{"compound": "SrPtGeSi", "space_group": "Cmcm", "method": "DFT (r2SCAN)", "color coordinate L*": 70, "CIE 1976 a* coordinate": 3, "yellowness (b*)": 0.00, "C* value in CIELAB color space": 3}
{"compound": "Ca5Ga2Sn5", "space_group": "C2/m", "method": "DFT (r2SCAN)", "color coordinate L*": 80, "CIE 1976 a* coordinate": 1, "yellowness (b*)": 1, "C* value in CIELAB color space": 2}
{"compound": "CaNi₂Cu₄ intermetallic", "space_group": "I4/mmm", "method": "DFT (r2SCAN)", "color coordinate L*": 81, "CIE 1976 a* coordinate": -1, "yellowness (b*)": 2, "C* value in CIELAB color space": 2}
{"compound": "Sr2CaPd4Zn3", "space_group": "P-4m2", "method": "DFT (r2SCAN)", "color coordinate L*": 81, "CIE 1976 a* coordinate": -1, "yellowness (b*)": 11, "C* value in CIELAB color space": 11}
{"compound": "YRhPtZn intermetallic", "space_group": "F4̄3m", "method": "DFT (r2SCAN)", "color coordinate L*": 79, "CIE 1976 a* coordinate": -1, "yellowness (b*)": 6, "C* value in CIELAB color space": 6}
{"compound": "Ta₂VB₄ (tantalum vanadium boride)", "space_group": "Immm", "method": "DFT (r2SCAN)", "color coordinate L*": 76, "CIE 1976 a* coordinate": 1, "yellowness (b*)": 0.00, "C* value in CIELAB color space": 1}
{"compound": "MgAgAl2", "space_group": "Cmcm", "method": "DFT (r2SCAN)", "color coordinate L*": 84, "CIE 1976 a* coordinate": 3, "yellowness (b*)": -6, "C* value in CIELAB color space": 7}
{"compound": "BaAu₁₂Al₆ intermetallic", "space_group": "R3̄m", "method": "DFT (r2SCAN)", "color coordinate L*": 90, "CIE 1976 a* coordinate": -1, "yellowness (b*)": 5, "C* value in CIELAB color space": 5}
{"compound": "ScPd₄Au₄ intermetallic", "space_group": "I4/mmm", "method": "DFT (r2SCAN)", "color coordinate L*": 78, "CIE 1976 a* coordinate": 2, "yellowness (b*)": 3, "C* value in CIELAB color space": 4}
{"compound": "Ca₃Au₄Al₄ intermetallic", "space_group": "Immm", "method": "DFT (r2SCAN)", "color coordinate L*": 78, "CIE 1976 a* coordinate": 3, "yellowness (b*)": 6, "C* value in CIELAB color space": 7}
{"compound": "Sr₂Ca₂Zn₃Si₅ (strontium calcium zinc silicide)", "space_group": "P6̄m2", "method": "DFT (r2SCAN)", "color coordinate L*": 74, "CIE 1976 a* coordinate": 0.00, "yellowness (b*)": 5, "C* value in CIELAB color space": 5}
{"compound": "HfZrPd₂Cu₂Al₂", "space_group": "P4̄m2", "method": "DFT (r2SCAN)", "color coordinate L*": 70, "CIE 1976 a* coordinate": 8, "yellowness (b*)": 3, "C* value in CIELAB color space": 8}